[r2SCAN+rVV10] OH-terminated amorphous SiO2 (4.1 OH/nm²), reaction O-H* + SiH3(NMe2) → O-SiH3* + HNMe2 (first ligand exchange), surface supercell of 1.45 nm² (remark: this method missed its lab check on barriers; a lower path may exist; one patch of a glass that a learned potential made): activation barrier (from the adsorbed state) = 0.13 eV, transition-state energy (relative to the separated reactants) = -0.69 eV, reverse barrier (from the adsorbed products) = 0.55 eV, overall barrier (largest rise from any state to a later one, desorption included) = 0.66 eV
[LAK on r2SCAN geometries] a-InGaZnO4 at a low density of 5.53 g/cm³, O vacancy holding one H (charge 0; as H on metal; the missing O was bonded to 3 In and 1 Ga; nearest metals Ga at 1.9 Å, In at 2.6 Å, In at 2.6 Å, In at 3.2 Å and Ga at 3.2 Å) (remark: not checked against measurements; a learned potential made the glass; this form is never the stable one in HSE06): standard deviation of the whole ESR pattern from In, Ga and H hyperfine splittings = 475.7 mT, standard deviation of the whole ESR pattern from In, Ga and H hyperfine splittings (without the nucleus that adds most) = 4.8 mT, participation ratio of the spin (as a share of a cell of about 170 atoms) = 0.038